DFT results

DFT (PBEsol) run on H2P2ZrO6, F_O center in a sheet, 1 in 18 (remark: doubtful) finished: E_vac − E_CBM = 1.68 eV
HSE06 hybrid DFT run on TiTaAlC (space group P-6m2, No. 187), N_C center, 1 in 8 finished: electronic DOS in a window of about ±0.4 eV centered on the Fermi energy = 0.272 states/eV per atom
HISS run on SnMoSe4, 2D form finished: calculated HOMO-LUMO gap = 0.000 eV
HSE06 hybrid DFT run on Hf2Zr2CN (space group Cmmm, No. 65), (100) face, 7.5 Å film finished: calculated energy band gap = 0.00 eV
HISS run on LaCu2GaSn (space group P4/nmm), (100) surface, 4.4 Å film finished: electronic DOS in a window of about ±0.2 eV centered on the Fermi energy = 0.629 states/eV per atom
MACE-MPA-0 (machine-learned potential) run on TiRh5Zn2 (space group I4/mmm, No. 139) finished: bulk modulus = 186 GPa
r2SCAN meta-GGA run on MgYPd5P2 (space group P4/mmm), neutral Mg vacancy, 36-atom cell finished: electronic DOS in a window of about ±0.4 eV centered on the Fermi energy = 0.251 states/eV per atom
PET-OMAD-S+D3(BJ) (machine-learned potential) run on KNa2Au3As2 (space group R-3m, No. 166) finished: bulk modulus = 41 GPa
DFT (PBEsol) run on plumbic oxide (space group Pnma, No. 62), Si_O center (4-fold site), 1 in 16 (remark: doubtful: the average over energy may be far from the value at the Fermi level itself, and can even change the other way) finished: electronic DOS in a window of about ±0.4 eV centered on the Fermi energy = 0.153 states/eV per atom
SCAN+rVV10 run on CrPd14Ag (space group P4/mmm), neutral Pd vacancy (site 4 of 5), 32-atom cell, from the pure elements (remark: doubtful: it includes the strain energy of another functional's geometry) finished: defect formation energy = 1.27 eV
mBEEF run on AlSCl, sheet (remark: doubtful) finished: E_vac − E_CBM = 4.24 eV
r2SCAN+SOC run on Hf10PtSb5 (space group C2, No. 5), V_Hf^{×} center (15-fold site), 32-atom cell, from the pure elements (remark: doubtful: it includes the strain energy of another functional's geometry) finished: defect formation energy = 1.90 eV
PBEsol+DMFT run on RuAgF6 (space group P-31c, No. 163) finished: maximum long-time d-shell magnetic moment in the paramagnetic phase = 2.706 μB, max. d-shell μ_inst = 2.904 μB
r2SCAN meta-GGA run on SrMgSn (space group Pnma, No. 62), (010) face, 9.7 Å film finished: E_vac − E_CBM = 2.89 eV
r2SCAN meta-GGA run on Zr5Ga4 (space group P6_3/mcm, No. 193), Na_Zr center (14-fold site), 1 in 20 finished: length of lattice vector a = 8.371 Å, unit cell dimension c = 5.771 Å, mean distance between the dopant and its 14 nearest neighbours = 3.166 Å, ΔV_atom/V_atom = 0.209 %
rVV10 run on Hf2TaTe6 (space group C2/m, No. 12) finished: atomic volume = 30.8 Å3/atom
r2SCAN+D3(BJ) run on ordered Sb2S0.5Te2.5 (space group Cm, No. 8), 2D form, 1 layer finished: cleaving energy = 0.31 J m-2
rMS-RPBEl run on NbTi2SiC4 (space group P3m1), (11-20) surface, 4.9 Å film finished: electronic DOS in a window of about ±0.2 eV centered on the Fermi energy = 0.213 states/eV per atom
BEEF-vdW run on FeCo2Pt (space group I-4m2, No. 119), (100) face, 5.4 Å film finished: magnetic moment = 1.79 μB per atom
rVV10 run on ordered HfS1.5Te0.5 (space group C2/m, No. 12), 2D form, 3 layers finished: cleaving energy = 0.39 J m-2
r2SCAN meta-GGA run on Zr3C (space group R-3m) finished: length of lattice vector a = 3.286 Å, unit cell dimension c = 24.23 Å, mass per unit volume = 6.281 g/cm^3, average nearest-neighbor distance ⟨dNN⟩ = 2.550 Å, shortest interatomic distance = 2.305 Å
HISS run on La3FeAu (space group C2/m) finished: magnetic moment = 0.45 μB per atom
DFT (PBEsol) run on trilead tetraoxide (space group Pbam, No. 55), Fe_Pb center (site 2 of 2), 1 in 12 (remark: doubtful: it relaxed to a cell whose proportions differ from the given one's by over 8%) finished: substitutional energy = 1.11 eV
PBEsol+SOC run on powellite (calcium molybdenum oxide), Ni_Mo center, 1 in 4 finished: total magnetic moment per cell = 3.972 μB, maximum atom-resolved spin moment = 1.373 μB, maximum magnitude of the site-projected orbital moment = 0.007 μB